Computed values

Within r2SCAN, V₂MgS₆ [C2/m] (ε_biax = +3% in the (001) plane, all other strains zero) is found to have a lowest ω_opt(Γ) (< 0 if imaginary) of 76.86 cm^-1.